Computed values

| compound | space group | system | method | remark | result |
|---|---|---|---|---|---|
| SrIrBN | P4/nmm | P substituting for N, 1 in 8 | mBEEF | doubtful: it includes the strain energy of another functional's geometry | substitution energy 2.19 eV |
| ZrTiCoPd | - | (110) slab, about 8 Å thick (on the ordered crystal's own axes) | optB88-vdW | - | work function Φ 3.61 eV |
| gallium tantalate(001) surface | C2/m, monoclinic | 19.1 Å film | SOGGA | - | ionization potential (IP) 6.86 eV |
| V4Ru3Co | P4/mmm, tetragonal | - | PBEsol | - | mean density of states in a window of roughly ±0.2 eV centred on EF 1.305 states/eV per atom; spin polarisation near the Fermi level -13.55 %; Voigt–Reuss–Hill shear modulus 82.83 GPa; aggregate Young's modulus Y (VRH) 224.7 GPa; elastic constant C11 337.9 GPa; elastic constant C12 244.7 GPa |
| ordered Ba1.5Sr1.5GeO | R-3m, rhombohedral | - | AM05 | - | calculated electronic band gap 0.00 eV |
| La4Te3S | R-3m | neutral Te vacancy (site 2 of 2), 32-atom cell | r2SCAN+rVV10 | - | mean density of states in a window of roughly ±0.4 eV centred on EF 0.619 states/eV per atom |
| Ti5NbCo4(110) surface | P4/mmm, tetragonal | 4.2 Å film | r2SCAN | doubtful | work function Φ 4.11 eV |
| CsAlH2(100) surface | Cmcm, orthorhombic | 11.9 Å film | r2SCAN | - | ionization potential (IP) 2.05 eV |